1. quartz (SiO$_{2}$) (P3$_{2}$21, #154), carbon-carbon pair (CSi–CSi), charge +1, spin 1/2, about C1 symmetry, nucleus: O with 2 Si at 1.60 to 1.61 Å, 2.6 Å from the atom with the most spin: DD-PBE0 on HSE06 geometries isotropic ¹⁷O hyperfine coupling a -8.19 MHz, axial ¹⁷O hyperfine coupling b (A∥ = a + 2b) -2.45 MHz, quadrupole coupling eQVzz/h of ¹⁷O -5.48 MHz, net spin on the atom (in its Voronoi cell) 0.011 electrons
2. bixbyite In$_{2}$O$_{3}$ (Ia$\bar{3}$, #206), nitrogen-on-oxygen substitution (NO), charge 0, spin 1/2, about C1 symmetry, nucleus: O with 4 In at 2.17 to 2.21 Å, 2.84 Å from the atom with the most spin: DD-PBE0 on HSE06 geometries isotropic ¹⁷O hyperfine coupling a -10.2 MHz, axial ¹⁷O hyperfine coupling b (A∥ = a + 2b) -6.44 MHz, quadrupole coupling eQVzz/h of ¹⁷O 0.94 MHz, net spin on the atom (in its Voronoi cell) 0.035 electrons
3. β-Ga2O3 (C2/m), interstitial O next to interstitial O, charge +1, spin 1/2, about C1 symmetry, nucleus: O with 1 O at 1.43 Å and 1 Ga at 1.86 Å, part of the defect, 2.53 Å from the atom with the most spin: DD-PBE0 on HSE06 geometries (remark: this charge is never the stable one) isotropic ¹⁷O hyperfine coupling a -0.29 MHz, axial ¹⁷O hyperfine coupling b (A∥ = a + 2b) -1.57 MHz, quadrupole coupling eQVzz/h of ¹⁷O -19.8 MHz, net spin on the atom (in its Voronoi cell) 0.005 electrons
4. InGaZnO4 (P2/m), Ga on Zn's site next to Zn on Ga's site, Ga and Zn ordered in rows, charge +1, spin 1/2, about C1 symmetry, nucleus: O with 1 Zn at 1.97 Å and 3 In at 2.17 to 2.19 Å, 2.92 Å from the atom with the most spin: PBEsol on HSE06 geometries isotropic ¹⁷O hyperfine coupling a -3.54 MHz, axial ¹⁷O hyperfine coupling b (A∥ = a + 2b) -5.82 MHz, quadrupole coupling eQVzz/h of ¹⁷O -0.73 MHz, net spin on the atom (in its Voronoi cell) 0.035 electrons